Within B3LYP-D4/C-PCM, the first transition state of H₂F₃⁻-driven Si-O bond cleavage in water for Si(OSiH₃)(CH₃)₂-OSiH₃, a cluster representing low-k organosilicate glass (OSG) (3 further explicit waters, etchant at 1 mol/L, associative path; at this point: Si-F forms and 2 H transfers) is found to have a Si(central)–O(leaving) bond length of 1.785 Å, an abs(ν_imag) of 112 1/cm, an interatomic distance r(Si-F) for the developing bond of 2.178 Å and an entering group–reaction centre–leaving group angle of 174 °.
Within rev-vdW-DF2, NH₃* → NH₂* + H* on Mo(321) precovered with 3.0 (CH₃)₃CN/nm² (cell cross-section 1.67 nm^2) (remark: this method missed its lab check on clean surfaces' barriers; the layer has a lower arrangement that the search missed; counts from the reactant's rearranged layer; the top may be too high, as its layer is in a higher form than the reactant's; the search may have missed a lower arrangement of the layer) is found to have a reverse reaction barrier with respect to separately adsorbed products of 2.10 eV.